Simulation summary

r2SCAN run on H_i in a-InGaZnO4 (quench rate 3 K/ps), 168-atom sample no. 6, Fermi level at the conduction band minimum, against ½H2 (remark: a learned potential made the glass; not checked against measurements) finished: formation energy at the most stable site (charge +1) = -1.34 eV, formation energy at the most stable site (charge -1, counting only the hydride at -1) = 1.01 eV